Simulation summary

According to r2SCAN+rVV10 shifted to the HSE06 gap, cesium uranyl bromide (space group P2$_{1}$/c) has an onset of direct absorption at 1 per μm of 3.61 eV, a calculated onset above band gap of 0.16 eV, an onset of direct absorption at 10 per μm of 3.66 eV, a direct absorption at 589 nm of 0.00 per μm and an efficiency of an ideal solar cell 0.5 μm thick by direct absorption of 0.9 %.
According to DFT-r2SCAN, Sc$_{3}$RuGa$_{3}$Si$_{2}$ (space group P-62m) has an absorption of a small sphere in water (400 to 700 nm) of 9.2 μm²/μm³ and an absorption of a small sphere in water (700 to 1350 nm) of 4.0 μm²/μm³.
According to r2SCAN+rVV10, RbMgMnTe3 (space group P21/m) has a distance to the next valence band of its spin of 0.07 eV.
At the r2SCAN+U+rVV10 level, Co$_{2}$(TeO$_{3}$)Cl$_{2}$ (space group P2$_{1}$/m) shows a mean Bader charge (Co) of 1.37 e, a mean Bader charge (Te) of 2.37 e, a mean Bader charge (Cl) of -0.68 e and a mean Bader charge (O) of -1.25 e.
According to r2SCAN+rVV10 shifted to the HSE06 gap, C10H12N2O6SZn (space group C2/c) has a refractive index at 589 nm (at 6° from c) of 1.57, a refractive index at 589 nm (along b) of 1.83 and a refractive index at 589 nm (nearly perpendicular to the bc plane) of 2.00.
At the r2SCAN+U level, K$_{2}$PuCl$_{6}$ (space group C2/m) shows an energy of formation of -2.17 eV/atom.
At the DFT-HSE06 level, Na$_{2}$AgHgF$_{8}$ (space group P-1) shows a calculated least direct gap of 2.94 eV and a calculated band gap with spin-orbit coupling of 2.22 eV.
According to DFT-r2SCAN, La$_{5}$Al$_{3}$ (space group I4/mcm) has a states at the Fermi level per eV per atom of its element (La 5d) of 0.99, a states at the Fermi level per eV per atom of its element (La 4f) of 0.099 and a states at the Fermi level per eV per atom of its element (Al 3p) of 0.59.